Simulation summary

MgMnV2O6 (Cm, monoclinic) by r2SCAN+U → mean Bader effective charge QB of Mg 1.76 e, mean Bader effective charge QB of Mn 1.55 e, mean Bader effective charge QB of V 2.13 e, mean Bader effective charge QB of O -1.26 e
GaBi (Cmcm, orthorhombic) by r2SCAN+rVV10 → free-carrier plasma energy without interband screening 9.54 eV, unscreened plasma energy (minimum over polarisation directions) 8.67 eV, energy of the lowest plasmon mode 14.00 eV, plasmonic figure of merit −ε′/ε″ at 633 nm 1.9, fraction of incident sunlight absorbed by an opaque specimen 13 %, VLT (10 nm film) 16 %